First-principles data

crystalline Al3W/a-HfO2 interface, with 4.5 O/nm² at the interface | r²SCAN (remark: a learned potential made the glass) | work function of the separated electrode 4.539 eV | rigid work of separation 2.712 J/m^2
crystalline TaN on amorphous HfSiO4 | r²SCAN (remark: a learned potential made the glass) | work function of the separated electrode 5.111 eV | rigid work of separation 0.597 J/m^2
CrFe/a-Al2O3 interface | r²SCAN (remark: a learned potential made the glass) | work function of the separated electrode 4.179 eV | rigid work of separation 2.555 J/m^2
Ti3Rh/a-Al2O3 interface | r²SCAN (remark: a learned potential made the glass) | work function of the separated electrode 3.591 eV | rigid work of separation 3.463 J/m^2
crystalline TiC/a-HfSiO4 interface, with 4.5 O/nm² at the interface | r²SCAN (remark: a learned potential made the glass) | work function of the separated electrode 4.652 eV
La3Pd/a-ZrO2 interface | r²SCAN (remark: a learned potential made the glass) | work function of the separated electrode 2.790 eV
largely disordered Cd/a-Al2O3 interface, with 2 O/nm² at the interface | r²SCAN (remark: a learned potential made the glass) | work function of the separated electrode 4.879 eV | rigid work of separation 2.055 J/m^2
crystalline Ta3ZrN4/a-Al2O3 interface, with 4.5 O/nm² at the interface | r²SCAN (remark: a learned potential made the glass) | work function of the separated electrode 5.648 eV
Al3Mg/a-HfO2 interface | r²SCAN (remark: a learned potential made the glass) | work function of the separated electrode 3.795 eV | rigid work of separation 1.942 J/m^2
Sc3Fe/a-HfO2 interface | r²SCAN (remark: a learned potential made the glass) | work function of the separated electrode 3.167 eV | rigid work of separation 3.782 J/m^2
Sb3Pt/a-Al2O3 interface | r²SCAN (remark: a learned potential made the glass) | work function of the separated electrode 4.478 eV | rigid work of separation 0.207 J/m^2
NbZr/a-Al2O3 interface | r²SCAN (remark: a learned potential made the glass) | work function of the separated electrode 3.415 eV | rigid work of separation 3.592 J/m^2
crystalline Nb3HfN4 on amorphous HfO2 with 7 O/nm² between them | r²SCAN (remark: a learned potential made the glass) | work function of the separated electrode 6.103 eV
crystalline Zr3NbN4/a-HfSiO4 interface, with 7 O/nm² at the interface | r²SCAN (remark: a learned potential made the glass) | work function of the separated electrode 4.765 eV
crystalline V/a-ZrO2 interface, with 2 O/nm² at the interface | r²SCAN (remark: a learned potential made the glass) | work function of the separated electrode 4.671 eV | rigid work of separation 3.855 J/m^2
crystalline Ni3Pt on amorphous ZrO2 | r²SCAN (remark: a learned potential made the glass) | work function of the separated electrode 4.911 eV | rigid work of separation 1.581 J/m^2
crystalline TaTiN2/a-ZrO2 interface, with 2 O/nm² at the interface | r²SCAN (remark: a learned potential made the glass) | work function of the separated electrode 4.565 eV | rigid work of separation 3.558 J/m^2
Nb3Ag/a-HfO2 interface | r²SCAN (remark: a learned potential made the glass) | work function of the separated electrode 3.863 eV | rigid work of separation 1.888 J/m^2
crystalline Rh/a-Al2O3 interface, with 2 O/nm² at the interface | r²SCAN (remark: a learned potential made the glass) | work function of the separated electrode 5.557 eV | rigid work of separation 1.414 J/m^2
crystalline IrW/a-ZrO2 interface, with 2 O/nm² at the interface | r²SCAN (remark: a learned potential made the glass) | work function of the separated electrode 5.481 eV | rigid work of separation 3.136 J/m^2
crystalline Ta3ZrN4/a-ZrO2 interface, with 4.5 O/nm² at the interface | r²SCAN (remark: a learned potential made the glass) | work function of the separated electrode 6.082 eV
crystalline Os3Ni/a-HfO2 interface, with 2 O/nm² at the interface | r²SCAN (remark: a learned potential made the glass) | work function of the separated electrode 5.664 eV | rigid work of separation 1.780 J/m^2
Ru3Tc/a-ZrO2 interface | r²SCAN (remark: a learned potential made the glass) | work function of the separated electrode 4.505 eV | rigid work of separation 2.280 J/m^2
Sr3Ca/a-HfO2 interface | r²SCAN (remark: a learned potential made the glass) | work function of the separated electrode 2.637 eV